Compound  Space group  System  Theory  Remark  Result
gaseous B(OMe)2  -  name: dimethoxoboron  PBE0-D3(BJ)//ωB97X-D3(BJ)  not checked against measurements  ionisation energy (vertical) 7.97 eV; adiabatic ionization energy 6.11 eV; vertical EA 0.03 eV; AEA 0.31 eV; first VDE of the corresponding monoanion 0.66 eV
the first intermediate in the aqueous cleavage of the Si-Si bond of SiH(SiH3)2-SiH3 (a cluster model of silicon) by F⁻ with NH4⁺  -  3 further explicit waters, etchant at 1 mol/L, its parts already together, associative path; at this point: adduct  ωB97M-V/SMD//B3LYP-D4  -  Si(central)–Si(leaving) Wiberg index 0.97; partial charge on the central Si from IAO population analysis 0.35 e; intrinsic atomic orbital (IAO) charge of the departing silicon 0.34 e; WBI of the newly formed Si–F bond 0.26
shorted capacitor of polar (Pca21) Hf0.5Zr0.5O2 (001) on Ti-ended TiN(111) and under W(110)  -  8 cation planes thick, ordered alloy, rock-salt TiN and bcc W strained to fit the film, abrupt single-domain model, polarization counted from cubic fluorite, at the top electrode  spin-polarized r2SCAN+rVV10 on geometries relaxed without spin  the same calculation in r2SCAN+rVV10 missed its lab check; includes any change in the interface's bonding  ΔΦB for electrons (P away from electrode − P toward electrode) -0.69 eV
bare beta-Ga2O3(010)  -  reaction Ga(tfac)* + Htfac(g) → Ga(tfac)2* + H* (on O) (tfac = trifluoroacetylacetonate) at a top Ga atom (originally bonded to 3 O), A = 1.37 nm² per surface cell  r2SCAN+rVV10  not checked against measurements; crowded by its periodic images; the surface is metastable, as it has a lower form  ligand uptake energy (negative = exothermic) -2.83 eV
gas-phase reaction AlMe3 + H2S → AlMe2(SH) + CH4  -  -  PBE0-D3(BJ)  not checked against measurements; the barrier from the reactants' complex may be much higher  single-step enthalpy barrier at 298 K from separated reactants -1.0 kJ mol⁻¹; ΔS^‡ of the elementary step at 298 K and 1 bar, vs. separated reactants -153 J/(mol K)
Si  Fd-3m  interstitial argon atom at an extrinsic-type stacking fault lying in the (111) plane, defect charge of 0  PBEsol on rescaled r2SCAN geometries (VASP)  not checked against measurements  minimum segregation energy over sites in or beside the fault (negative for attraction) -1.582 eV
sinoite (Si2N2O)  -  H_{i}–B_{Si}, charge -1, spin 1/2, about C1 symmetry, nucleus: Si with 1 O at 1.63 Å and 3 N at 1.72 to 1.73 Å, 2.84 Å from the atom with the most spin  r2SCAN on HSE06 geometries  this charge is never the stable one  Voronoi atomic spin population ρ -0.001 electrons
Hf-doped rocksalt Al0.75Sc0.25N with Hf on 18.8% of cation sites and charge-compensating cation vacancies on 6.25%  -  no applied stress, one SQS realization with cell contents Al24Sc12Hf9N48  r2SCAN+rVV10  -  cell volume normalised by the number of cation sites 19.78 Å3
reaction CoCp(CO)* → Co(Cp)* + CO* on Al/Co-terminated CoAl(110)  -  -  harmonic transition-state theory on r2SCAN+rVV10//rev-vdW-DF2  the same calculation in rev-vdW-DF2 missed its lab check on barriers; the energy of spin polarization is rev-vdW-DF2's; the slab's lower magnetic state isn't used  log10 of the forward rate coefficient in s⁻¹ at 200 °C 10.3; log10 of the forward rate coefficient in s⁻¹ at 300 °C 10.9; log10 of the forward rate coefficient in s⁻¹ at 400 °C 11.3; log10 of the reverse rate constant in s⁻¹ at 300 °C, per site at unit coverages 7.6
single Ru atom adsorbed on a pseudomorphic W bilayer on Ta(110)  -  -  r2SCAN+rVV10  not checked against measurements; the added element's arrangement is assumed  ΔE_hop, easy direction 0.833 eV
bare Cu(111) surface  -  Cl atom (bonded to 3 Cu of the surface) of the adsorbed product of the step MoCl5 → MoCl4* + Cl*, θ = 1.14 nm⁻²  PBEsol ΔSCF on r2SCAN+rVV10 geometries  not checked against measurements; the product may have lower forms  Cl 2p3/2 binding energy shift relative to Cl bonded to H in gas-phase HCl (work function of the adsorbate-free surface added) -4.09 eV
reaction cyclo[CCHCHCHCH]* → cyclo[CCCHCHCH]* + H* on Ni/Si-terminated NiSi(111) precovered with 13.0 Si per nm²  -  lateral cell area: 1.16 nm²  harmonic transition-state theory on RPBE//rev-vdW-DF2  -  log10 of the forward rate coefficient in s⁻¹ at 200 °C 1.8; log10 of the forward rate coefficient in s⁻¹ at 300 °C 3.8; log10 of the forward rate coefficient in s⁻¹ at 400 °C 5.2; log10 of the reverse rate constant in s⁻¹ at 300 °C, per site at unit coverages -0.4
ScRu3C  Pm-3m  r2SCAN lattice parameters and atomic positions  DFT-PBEsol  -  product of bulk resistivity and electron mean free path, ρ₀λ, for constant mean free path 12.3 ×10⁻¹⁶ Ω m²
bare, unpassivated (0001) surface of the α polymorph of Al2O3  -  C atom (bonded to 3 H and Si; one of 6 alike) of intact adsorbed SiMe3(NHSiMe3), θ = 0.73 nm⁻²  HSE06 ΔSCF on r2SCAN+rVV10 geometries  not checked against measurements  core-level C 1s binding-energy shift (relative to C bonded to 3 H and Si in gaseous SiMe3(NHSiMe3)) -0.38 eV
amorphous indium-gallium oxide (1:1 In:Ga)  -  Ga atom (bonded to 4 O; 3.23 Å from the defect) at an O vacancy (charge 0; the missing O was bonded to 2 In and 1 Ga; nearest metals Ga at 1.5 Å, In at 1.7 Å, In at 2.7 Å, Ga at 3.1 Å and Ga at 3.2 Å)  LAK on r2SCAN geometries  such values missed their lab check; a learned potential made the glass  nuclear quadrupole coupling constant C_Q of ⁷¹Ga 20.3 MHz
wurtzite-phase ZnO(0001), hydroxylated at 5.6 bridging OH per nm², with a subsequently adsorbed load of 5.5 HCl per nm²  -  A = 1.08 nm² per surface cell  r2SCAN+rVV10  a rebuilt layer, which a real surface needn't reach; the polar slab has an unscreened field  average Bader charge on added Cl atoms coordinated to 1 Zn -0.65 e; average Cl-Zn distance for added Cl with 1 bonded Zn neighbors 2.240 Å
InCl3 adsorbed on fluorinated monoclinic HfO2(-111), with 18.3 F per nm²  -  coverage 0.76 per nm², intact  r2SCAN+rVV10  not checked against measurements; partly dissociated, with a bond stretched by over 18%; counts from the monomer, though the vapour can be largely dimers; the surface is metastable, as it has a lower form; a bond of the surface opens  Ead (negative values indicate attraction to the surface) -1.23 eV
gaseous SiHMe2  -  name: hydridodimethylsilicon  binary-encounter-Bethe (BEB) theory on Hartree-Fock orbitals with an ωB97M-V threshold  not checked against measurements  peak value of the total electron ionisation cross-section Q_ion 9.87 Å²; electron ionization (EI) cross-section peak energy 66 eV
gaseous [ZnH(NH2)]2  -  -  PBE0-D3(BJ)  -  electric dipole moment 0.12 D; ε_HOMO -6.85 eV; theoretical E_gap (HOMO-LUMO) 6.29 eV; vibrational zero-point energy 170.9 kJ mol⁻¹; molar entropy under standard conditions of pressure, 298 K 350 J/(mol K); harmonic frequency of the strongest IR band 1889 1/cm
amorphous InGaZnO4 (cooled at 270 K/ps)  -  Ga atom (with a share of the trapped electrons; neighbours O at 1.85, 1.98, 2.02 and 2.20 Å; nearest metal In at 2.74 Å; 1.72 Å from the defect) at an O vacancy (charge 0; the missing O was bonded to 1 In, 2 Ga and 1 Zn; nearest metals In at 1.2 Å, Ga at 1.7 Å, Ga at 2.3 Å, Zn at 2.6 Å and In at 3.6 Å)  DFT-r2SCAN  such values missed their lab check; a learned potential made the glass  nuclear quadrupole coupling constant C_Q of ⁷¹Ga -20.2 MHz; EFG asymmetry parameter η 0.20
free-standing α-PbO2-type (Pbcn) GeO2(100) slab with 6 cation layers  -  Miller indices referred to a 4.3 × 5.3 × 4.8 Å cell, clean surface  r2SCAN+rVV10  not checked against measurements; the k-mesh can miss a band edge  ionisation energy (mean of both faces) 8.79 eV; average electron affinity (EA) of the top and bottom surfaces 6.37 eV; theoretical electronic band gap (counting any surface states) 2.42 eV
Ti-site co-substituted SrTiO3 perovskite (1 In + 1 Ta, 4-f.u. cell)  -  most stable configuration found, fully relaxed cell, P1 symmetry  r2SCAN+rVV10  not checked against measurements  effective coordination number of Ti 5.6; maximum displacement d_max of Ti from its ideal site 0.12 Å; average bond length dav of In 2.125 Å; length of the shortest bond to any indium atom 2.119 Å; effective coordination number of In 6; maximum displacement d_max of In from its ideal site 0.03 Å
LuPt  Pnma  r²SCAN geometry, b < c < a setting  DFT-r2SCAN  -  resistivity–mean free path product for transport along a, constant-λ approximation 14.7 ×10⁻¹⁶ Ω m²; product of bulk resistivity and electron mean free path for current along b, with constant mean free path 11.9 ×10⁻¹⁶ Ω m²; ρλ along the c axis at constant λ 22.4 ×10⁻¹⁶ Ω m²; product of bulk resistivity and electron mean free path ρ0λ (constant λ, conductivity averaged over directions) 15.2 ×10⁻¹⁶ Ω m²
ordered Hf0.5Zr0.5O2  Pc  Pt_{Hf}, ordered alloy, lowest-energy configuration for each charge state  DFT-HSE06  the supercell may bias an open shell's anisotropy; not checked against measurements  dE_f/dε_∥ ((001) biaxial strain, tension positive, charge state +1, EF = E_VBM) -50 meV/%; strain derivative of the defect formation energy under uniaxial tension along [100], charge state +1, Fermi level at the VBM -89 meV/%
the reaction COOH* → CO2* + H* on Si-terminated CoSi2(111)  -  -  RPBE//rev-vdW-DF2  not checked against measurements  ΔE of reaction with adsorbates at infinite separation -0.25 eV
GeAsSe  Pnna  interstitial Cu  DD-RSH-CAM  a lower state may be missing; a further charge may be stable; this method missed its lab check  highest thermodynamically stable charge state 1 e; lowest charge state that is stable -1 e
pristine W(110)  -  reaction Hf(NMe2)4 → C8H23HfN4* + H* (by C-H scission; Hf(NMe2)4 = tetrakis(dimethylamido)hafnium) at a full inhibitor layer of trimethoxy(phenyl)silane (bound by SiPh(OMe)3 → SiC9H13O3* + ½ H2; 1.3 per nm²), slab cell with a surface area of 1.48 nm²  rev-vdW-DF2//r2SCAN+rVV10  not checked against measurements  transition-state energy relative to the separated reactants -0.05 eV; activation barrier relative to the adsorbed state 0.89 eV; ΔETS, inhibited minus uninhibited surface, each at its best site 2.99 eV
quartz (SiO2)  P3_221  C_{O}–C_{O}, charge 0, atom: Si with 3 O at 1.60 to 1.63 Å and 1 C at 1.86 Å, 1.9 Å from the defect  HSE06 ΔSCF on r2SCAN geometries  such values missed their lab check; the frozen core may make Si's shifts 10 to 20% too large  EB(Si 2p) − EB(Si 2p, perfect crystal) -0.84 eV
ScPd  Pm-3m  -  r2SCAN + Boltzmann transport with electron-phonon scattering  this method missed its lab check on Hall coefficients for a constant mean free path  ordinary low-field Hall coefficient RH at 295 K (negative for electrons) -0.225 ×10⁻¹⁰ m³/C; phonon-limited μH(295 K) 2.2 cm2/V·s
gas-phase reaction Al(CH3)3 + Si(OOH)(OSiH3)3 → Al(OOSi(OSiH3)3)(CH3)2 + CH4  -  second reactant: a molecular model of a hydroperoxide; surface modeled: silica  transition-state theory with Eckart tunneling on ωB97M-V//ωB97X-D3(BJ)  not checked against measurements; another of the model's groups binds in the highest saddle, which may lie too low; overstated, as the saddle lies below the reactants  common logarithm of the limiting high-pressure reaction probability per collision at 100 °C -1.9; common logarithm of the limiting high-pressure reaction probability per collision at 200 °C -3.0; common logarithm of the limiting high-pressure reaction probability per collision at 300 °C -3.7; common logarithm of the limiting high-pressure reaction probability per collision at 400 °C -4.2
SiGe (F-43m) with Sb on 1.56% of the Ge sites (3.7×10²⁰ cm⁻³)  -  ordered alloy, periodic array of neutral dopants, at the undoped r2SCAN lattice, no spin-orbit coupling  HSE06 on r2SCAN geometries  not checked against measurements  free-electron-to-donor ratio n/ND 1; theoretical forbidden energy gap of the dopant-free host 1.092 eV
aluminum-doped ZrO2, monoclinic P21/c polymorph, 12.5% cation-site substitution, 3.12% of O sites vacant as compensation  -  no applied stress, one SQS realization with cell contents Zr28Al4O62  DFT-HSE06  not checked against measurements  theoretical electronic band gap (counting any defect levels) 5.31 eV